* zero-bias MIM junction of FE Hf0.5Zr0.5O2(001) (Pca2_1) with Rh(110) on both sides, idealized single-domain stack with sharp interfaces, ordered alloy film of 8 cation planes, its in-plane lattice imposed on cubic close-packed Rh, polarization taken as the change from cubic fluorite: PBEsol on r2SCAN+rVV10 geometries (remark: the same calculation in r2SCAN+rVV10 missed its lab check; includes any change in the interface's bonding) electron barrier with polarization pointing away from the electrode minus that with it pointing toward the electrode -0.10 eV
* amorphous phase of In-Ga-Zn-O with 1:2:1 cation stoichiometry, O atom (bonded to 1 In, 1 Ga and 1 Zn; to 2 In, 1 Ga and 1 Zn without the defect; 3.67 Å from the defect) at interstitial H (charge -1; as a hydroxyl; nearest metals In at 2.6 Å, Ga at 2.6 Å, In at 2.6 Å, Ga at 2.9 Å and Ga at 3.3 Å): r²SCAN (remark: not checked against measurements; a learned potential made the glass; metals trap two of the electrons, and in HSE06 such forms are almost never as stable as charge +1; includes a lasting rearrangement of the glass; without the cell's charged background, about 0.2 eV higher per unit of positive charge; with the core hole its sign may differ) initial-state O 1s core-level shift (CLS) from the mean O binding energy in the defect-free film -0.33 eV, O 1s binding energy shift without final-state effects, relative to the same atom in the absence of the defect -0.72 eV
* tetragonal (P42/nmc) HfO2, clamped to the polar phase's (101) plane at -1% biaxial strain, in its own lowest orientation: r2SCAN+rVV10 effective coordination number of hafnium 6.6, mean bond length of hafnium atoms 2.132 angstrom, effective coordination number of oxygen 3.3, mean bond length of oxygen atoms 2.132 angstrom
* gaseous Ru(C4H6)⁺, doublet, cation of: (butadiene)ruthenium: ωB97X-D3(BJ) distance from the Ru centre to the nearest ligand C atom 2.081 angstrom, largest Ru–C separation between centre and ligand 2.095 angstrom
* a-SiN:H with 20 at.% H (Si44N62H26 model), reaction Si-N + CH3OH → Si-OCH3 + H-N of one molecule with one Si-N bond, at one 1.79 Å bond picked for a low transition state, with the attacked Si bonded to 1 H and 3 N, and the leaving N to 1 H and 2 Si at angles of 119° and 126° to the bond, at the transition state: r2SCAN+rVV10 (remark: the glass is a bond-switching model) imaginary frequency ν‡ with the rest of the glass network frozen 425 cm⁻¹, Si–N distance (attacked atom to leaving atom) 2.07 angstrom, internuclear distance r between the attacked silicon and the oxygen of the attacking molecule 1.84 angstrom, d(O_molecule–H_transferred) 1.07 angstrom, N(leaving)–H(transferred) distance 1.51 angstrom
* 4H-carborundum [#186], point defect Cu_C, 4H structure, copper relaxes away from the quasi-cubic carbon site, net charge +3, 1 × 10^20 defects/cm^3, ignoring scattering by free carriers, mean over all directions: PBEsol (partly with r2SCAN force constants) + T-matrix and Boltzmann transport (remark: the same calculation in r2SCAN missed its lab check on dopants that give free carriers; the defect's scattering is probably a little low; may not be converged in the phonon mesh; from a small supercell, whose images affect the defect strongly) κL at 200 K 200 W/(m·K), κL at 400 K 105 W/(m·K), κL at 600 K 77.1 W/(m·K)
* cobalt disilicide (CoSi2) [#225], point defect Cu_Si: r²SCAN Bader charge on Cu 0.09 e, local magnetic moment on Cu 0.0 μ_B, trace of the relaxation volume tensor 1.4 Å3, nearest Cu–Co separation 2.32 angstrom, nearest Cu–Si separation 2.67 angstrom
* cubic yttrium sesquioxide [#206], point defect F_O, charge 0, spin 1/2, about C1 symmetry, nucleus: Y with 6 O at 2.24 to 2.37 Å, 3.67 Å from the atom with the most spin: HSE06 (remark: hardly checked against measurements for such a metal; this charge is never the stable one; the orbital term is left out, and may be large; the isotropic part lacks core polarization) isotropic hyperfine constant a of yttrium-89 -21.3 MHz, ⁸⁹Y uniaxial hyperfine constant (A∥ − a_iso)/2 -2.77 MHz